With r²SCAN+U, we obtain for LiLa2CrO6 [P-1, No. 2] a principal EFG component Vzz at the Li site of 0.147 ×10²¹ V/m², a ηQ(Li) of 0.82, a modulus of the lithium nuclear quadrupole coupling e²Qq/h of 0.142 MHz, a highest Li NQR frequency of 0.079 MHz, a principal EFG component Vzz at the Cr site of 8.82 ×10²¹ V/m² and a ηQ(Cr) of 0.35.
With r2SCAN meta-GGA, we obtain for Ba2HfP2N6 [R-3m, No. 166] a principal EFG component Vzz at the Ba site of 12.6 ×10²¹ V/m², a ηQ(Ba) of 0.00, a modulus of the barium nuclear quadrupole coupling e²Qq/h of 71.8 MHz, a highest Ba NQR frequency of 35.9 MHz, a principal EFG component Vzz at the Hf site of -3.03 ×10²¹ V/m² and a ηQ(Hf) of 0.00.
Calculations on Rb3BrF2 [Immm] with r²SCAN+rVV10 yield a principal EFG component Vzz at the Br site of 1.55 ×10²¹ V/m², a ηQ(Br) of 0.11, a modulus of the bromine nuclear quadrupole coupling e²Qq/h of 11.5 MHz, a highest Br NQR frequency of 5.78 MHz, a principal EFG component Vzz at the F site of 0.30 ×10²¹ V/m² and a ηQ(F) of 0.12.
With r2SCAN meta-GGA, we obtain for PdCu2Au6 [C2/m, No. 12] a principal EFG component Vzz at the Pd site of -0.47 ×10²¹ V/m², a ηQ(Pd) of 0.95, a modulus of the palladium nuclear quadrupole coupling e²Qq/h of 7.55 MHz, a highest Pd NQR frequency of 2.01 MHz, a principal EFG component Vzz at the Cu site of 0.83 ×10²¹ V/m² and a ηQ(Cu) of 0.20.
Calculations on Ca2GdTaO6 [Pc, No. 7] with r2SCAN meta-GGA yield a principal EFG component Vzz at the Gd site of -18.5 ×10²¹ V/m², a ηQ(Gd) of 0.96, a modulus of the gadolinium nuclear quadrupole coupling e²Qq/h of 568 MHz, a highest Gd NQR frequency of 324 MHz, a principal EFG component Vzz at the Ta site of -9.04 ×10²¹ V/m² and a ηQ(Ta) of 0.68.
With r²SCAN+rVV10, we obtain for W2Se3S [P-6m2] a principal EFG component Vzz at the S site of -5.56 ×10²¹ V/m², a ηQ(S) of 0.00, a modulus of the sulfur nuclear quadrupole coupling e²Qq/h of 9.32 MHz and a highest S NQR frequency of 4.66 MHz.
With r2SCAN meta-GGA, we obtain for TiRhPtAu [I-4m2, No. 119] a principal EFG component Vzz at the Ti site of -2.25 ×10²¹ V/m², a ηQ(Ti) of 0.00, a modulus of the titanium nuclear quadrupole coupling e²Qq/h of 13.4 MHz, a highest Ti NQR frequency of 2.88 MHz, a principal EFG component Vzz at the Rh site of 4.42 ×10²¹ V/m² and a ηQ(Rh) of 0.00.
Calculations on Ba3PN [P63/mmc, No. 194] with r²SCAN+rVV10 yield a principal EFG component Vzz at the N site of -0.57 ×10²¹ V/m², a ηQ(N) of 0.00, a modulus of the nitrogen nuclear quadrupole coupling e²Qq/h of 0.284 MHz and a highest N NQR frequency of 0.213 MHz.